rock-salt HfN
functional: LDA
elastic constant C44: 128.2 GPa
Poisson's ratio (Voigt–Reuss–Hill average): 0.259
longitudinal acoustic velocity (polycrystalline average): 6.176 km/s
transverse acoustic velocity v_T in polycrystalline form: 3.521 km/s
Debye temperature (elastic): 521.5 K
measured: C44 = 150 GPa (rock salt), Poisson's ratio = 0.25 (cubic), Debye temperature = 421 K (B1, calorimetric, computed per mole of metal atoms, not per mole of all atoms, low-temperature specific heat)